Computed values

r²SCAN+rVV10 with HSE06 band edges gives CdBr2(0001) [4H polytype] on PtS(101) a valence offset (film less substrate) of -2.02 eV and a conduction offset (film less substrate) of 0.305 eV.